First-principles data

| Compound | Symmetry | System | experimental value | Method | Remark | Result |
|---|---|---|---|---|---|---|
| Ca4PdO6 | R-3c | - | - | r2SCAN meta-GGA | - | G 61 GPa; E 156 GPa |
| SbTeSe4 | P2/m, No. 10 | - | - | the Boltzmann equation for a metal (on r2SCAN's electron-phonon coupling, with PBEsol's spin-orbit correction) | - | conduction-electron mean free path at 300 K calculated with r2SCAN plus any correction for spin-orbit interaction 1.8 nm; resistivity due to phonon scattering at 300 K, calculated with the r2SCAN functional and any correction for spin-orbit interaction 212.06 μΩ cm; line resistivity at 8 nm linewidth and 300 K (square cross-section, r2SCAN with any spin-orbit coupling correction) 218.3 μΩ cm; Drude momentum relaxation time of electrons at 300 K in r2SCAN, with any spin-orbit coupling correction included 4.0 fs; electrical resistivity anisotropy ratio (max/min) 1.59; electron-phonon resistivity at 300 K along the direction of highest conductivity 184.99 μΩ cm |
| iron boride (FeB) | Cmcm, No. 63 | - | - | r2SCAN meta-GGA | - | principal plasma energy ratio ħω_p,mid/ħω_p,max 0.84; solar absorption efficiency of a flat surface 43 %; −Re(ε)/Im(ε) at a wavelength of 1064 nm 0.42; optical reflectance for 1064 nm light 66 %; polarization contrast in reflectance at 1064 nm 13 points |
| Ca-Pd-Bi compound Ca2Pd2Bi | Immm, No. 71 | (011) facet | - | r2SCAN meta-GGA | - | surface energy σ 0.92 J/m^2 |
| niter (KNO3) | - | - | density 2.1126 g/cm³ (273 K) | HSE06 hybrid DFT | - | calculated minimum vertical gap between the valence and conduction bands 5.12 eV; density ρ 2.04 g cm⁻³; energy above the lowest-energy combination of other phases -135 meV per atom |
| mercury beryllium telluride (HgBeTe2) | I-42d, No. 122 | - | - | HSEsol | - | ε(0) 12.8 |
| EuCO3 | Pnma, No. 62 | - | - | Boltzmann equation in the hybrid HSE06 | without scattering by spins | κL,max/κL,min (HSE06, 300 K) 1.04; smallest principal value of the lattice thermal conductivity tensor at 300 K (HSE06) 1.93 W m⁻¹ K⁻¹; direction-averaged lattice thermal conductivity κ_lat at 300 K from the HSE06 phonon BTE 1.98 W m⁻¹ K⁻¹ |
| La-Sn-Bi compound La4SnBi2 | I-42d, No. 122 | - | - | r2SCAN+rVV10, for the best-conducting or the mean polarisation | above a zero of ε1 at 0.57 eV that is too damped to count | lowest plasmon energy for the most conductive or the average polarisation 12.68 eV |
| In2C4As2N2H16Se7 | C2/c, No. 15 | - | - | r2SCAN with spin-orbit coupling | - | r2SCAN+SOC band gap 2.49 eV |
| gadolinium zirconium oxide (Gd2ZrO5) | P21/c, No. 14 | - | - | r2SCAN, with HSE06's ε∞ | - | ε(0) 26.8 |
| CuMg2GaSe4 | I-42m | - | - | r2SCAN meta-GGA | - | BTE-calculated LTC along the a axis at 300 K using r2SCAN 6.01 W m⁻¹ K⁻¹; r2SCAN lattice thermal conductivity κL in the b direction at 300 K from the phonon Boltzmann equation 6.01 W m⁻¹ K⁻¹; κL along c at 300 K (r2SCAN-BTE) 5.52 W m⁻¹ K⁻¹; mean free path above which phonons carry half of the heat at 300 K (Boltzmann transport, r²SCAN) 98.3 nm; average lattice thermal conductivity κL at 300 K without isotope scattering (Boltzmann transport equation, r2SCAN) 5.95 W m⁻¹ K⁻¹; 4ph scattering rate Γ_4ph normalised by the total rate for heat-carrying modes at 300 K (BTE with r2SCAN force constants) 16.0 % |
| weberite-type CrMgNa2F7 | - | - | - | HSE06 hybrid DFT | - | calculated E_gap 5.94 eV |